Calculated properties

Calculations on Zr3Nb11N (space group P4/mmm) with r2SCAN yield a volume of 17.9 Å³/atom.
With HSE06, we obtain for Os8Al4Ge3Si6 (space group C2/c) a calculated band gap of 1.07 eV.
With r2SCAN, we obtain for Hf2CdN (space group P63/mmc) a density of 12.00 g/cm³, an energy above competing phases of 2 meV/atom, a cohesive energy of 5.72 eV/atom and a states at Fermi level of 0.33 per eV per atom.
With HSE06, we obtain for ThRu4As10P2 (space group C2/m) a calculated least direct gap of 0.91 eV.
Calculations on Li4Mg4Pt2Au2In3Al (space group Cmm2) with r2SCAN yield a density of 7.90 g/cm³, an energy above competing phases of 4 meV/atom, a cohesive energy of 3.26 eV/atom and a states at Fermi level of 0.23 per eV per atom.
Calculations on Ca2NiSbO6 (space group P-1) with r2SCAN+U yield an energy of formation of -2.23 eV/atom.
With r2SCAN+rVV10, we obtain for the (001) surface of NaAcS2 (space group I41/amd) an ionization energy of 4.67 eV.
With r2SCAN+rVV10, we obtain for TcGa2Sn (space group P42/mnm) an energy of formation of -0.14 eV/atom.